Calculated properties

Q: What does PET-MAD-S 1.6 (machine-learned potential) give for FrLi3S2 (space group P-3m1) (+2% biaxial strain in the (10-10) plane)?
A: The volume is 34.2 Å³/atom.

Task: estimate the GGA-PBEsol result for Ca3NF3 (space group Pm-3m, cubic).
Answer: volume 15.4 Å³/atom

Task: estimate the SevenNet-l3i5 (machine-learned potential) result for RhCu5 (space group P2/m, monoclinic).
Answer: volume 12.4 Å³/atom

Q: What does r²SCAN give for Cu2Te2S (space group C2/m, monoclinic) (-3% isotropic strain within the (001) plane)?
A: The volume is 22.2 Å³/atom.